First-principles data

Compound; System; Theory; Remark; 0 K thermochemical threshold energy [eV]
gas-phase ion-pair process e + N2H4 → NH2⁺ + NH2⁻ + e; parent molecule: hydrazine; r²SCAN-D4//ωB97X-D3(BJ); not checked against measurements; 12.99